DFT results

We ran RPBE on Si replacing Al at the (211) twin in θ CuAl2 (1 solute atom per 0.74 nm²) (remark: not checked against measurements) and found that its energy change on moving the solute from a substitutional site in bulk CuAl2 to the most stable segregation site is -0.08 eV.